First-principles data

Mg4PbP2As2 (space group P4/mmm), Ge substituting for As (4-fold site), 1 in 8 / DFT-r2SCAN / near-Fermi-level density of states (DOS, window half-width ≈ 0.4 eV): 0.422 states/eV per atom
scandium iron indium germanide Sc3FeIn3Ge2 (space group P-62m, No. 189), (10-10) slab, 6.1 Å thick layer / DFT (LDA) (remark: doubtful: it includes the strain energy of another functional's geometry) / surface formation energy: 1.3 J m-2
Ir5Co (space group P-62m), (10-10) surface, 4.0 Å film / DFT-PBEsol (remark: not the ground state) / near-Fermi-level density of states (DOS, window half-width ≈ 0.2 eV): 1.363 states/eV per atom / spin polarisation of the electronic states near the Fermi level: -33.34 %
ordered Mg0.2Cd0.8S (space group I-4m2, No. 119), (100) slab, 8.2 Å thick layer / DFT-PBEsol / electron affinity (EA): 4.2 eV
delta-MoN (space group P63mc, No. 186), Cr_Mo defect (site 1 of 2), on 1 of 16 sublattice sites / OFR2 / near-Fermi-level density of states (DOS, window half-width ≈ 0.4 eV): 0.411 states/eV per atom
Ca3Ag7Zn2 intermetallic (space group C2/m, No. 12) / DFT-r2SCAN / near-Fermi-level density of states (DOS, window half-width ≈ 0.4 eV): 0.460 states/eV per atom
Ga4Al2AsSb5 (space group P3m1, No. 156) / M06-SX / computed widest gap in the density of states around EF: 0.294 eV / computed highest occupied to lowest unoccupied eigenvalue gap: 0.294 eV
CoPd intermetallic, (0001) slab, ~8 Å thick ({111} of the parent cubic lattice), outermost Pd replaced by Ag / rMS-RPBEl / total magnetic moment per atom: 0.9 μB per atom